First-principles data

* reaction RhCp(CO)2* → Rh(cyclo[CCHCHCHCH])(CO)2* + H* on Rh(211) precovered with 1.7 (Cp) per nm², slab cell with a surface area of 1.78 nm²: rev-vdW-DF2 (remark: the layer rearranges into a higher form than its reference, and a lower one may exist; the search may have missed a lower arrangement of the layer; the barrier may be too low, as DFT didn't follow the whole path; DFT didn't follow the whole path; the saddle is mainly another motion than the bond's breaking) C-H bond length in the transition state (breaking bond) 2.26 angstrom, abs(ν$_{imag}$) at the TS, rigid slab 135 cm-1, q$_{ads}$(TS), net Bader charge -0.74 e, zero-point vibrational energy correction to the forward reaction barrier -0.12 eV
* the reaction Mo((CH3)3CN)2(N(CH3)2)2* → Mo(CH3C(CH2)(CH3)N)((CH3)3CN)(N(CH3)2)2* + H* on Mo(110) precovered with 4.6 CO per nm², 1.75 nm² cell: rev-vdW-DF2 C-H bond length in the transition state (breaking bond) 1.58 angstrom, abs(ν$_{imag}$) at the TS, rigid slab 980 cm-1, q$_{ads}$(TS), net Bader charge -1.50 e, zero-point vibrational energy correction to the forward reaction barrier -0.17 eV
* the reaction CH3CH(CH3)NH2* → CH3CH(CH2)NH2* + H* on Al-terminated NiAl(100): rev-vdW-DF2 C-H bond length in the transition state (breaking bond) 1.43 angstrom, abs(ν$_{imag}$) at the TS, rigid slab 1307 cm-1, q$_{ads}$(TS), net Bader charge -0.79 e, zero-point vibrational energy correction to the forward reaction barrier -0.19 eV
* reaction Ni(CH2CHCH2)(Cp)* → Ni(CH2CHCH)(Cp)* + H* on Ni/Si-terminated NiSi(111) precovered with 3.5 CH3 per nm², slab cell with a surface area of 1.16 nm²: rev-vdW-DF2 (remark: the layer rearranges into a higher form than its reference, and a lower one may exist; DFT didn't follow the whole path) C-H bond length in the transition state (breaking bond) 1.60 angstrom, abs(ν$_{imag}$) at the TS, rigid slab 947 cm-1, q$_{ads}$(TS), net Bader charge -1.50 e